Simulation summary

- ordered WS0.75Se1.25 (P3m1), -2% equibiaxial strain in (0001): PBE+D3(BJ) cell parameter a 3.164 angstrom, lattice parameter c 25.26 angstrom, ρ 9.299 g/cm3, ⟨dNN⟩ 2.471 angstrom, shortest Se–neighbor distance in the first coordination shell 2.515 angstrom, maximum first-shell Se–neighbour separation r_max 2.522 angstrom
- gold yttrium oxide (AuYO2) (P4mm): r2SCAN (remark: doubtful: it includes the strain energy of another functional's geometry) formation energy from the elements -1.66 eV atom⁻¹